Calculated properties

When GaIn2BP4 (space group Pm) is calculated with PET-OMat-S (machine-learned potential), the frequency of the lowest Γ-point optical mode (negative values denote imaginary frequencies) is 58.84 cm^-1.

When InGaPBi (space group P3m1) (on the lattice of InGaPSb) is calculated with r2SCAN, the frequency of the lowest Γ-point optical mode (negative values denote imaginary frequencies) is 32.35 cm^-1.

We ran r2SCAN+D3(BJ) on monoclinic SnPtS₂Te₂ (space group P2/m, No. 10) (uniaxially strained by -2.4% along [100]) and found that its frequency of the lowest Γ-point optical mode (negative values denote imaginary frequencies) is 81.39 cm^-1.

When In4PSb3 (space group R3m) (-4.5% biaxial strain in the (0001) plane) is calculated with PBEsol, the frequency of the lowest Γ-point optical mode (negative values denote imaginary frequencies) is 25.37 cm^-1.